Computed values

Au impurity in the Σ5 (001) twist GB of fcc Cu (one impurity atom per 0.64 nm²) was studied in r²SCAN (remark: this method missed its lab check), where its ΔE_seg for the most stable segregation site, bulk Cu substitutional reference (negative = attractive) equals -0.55 eV.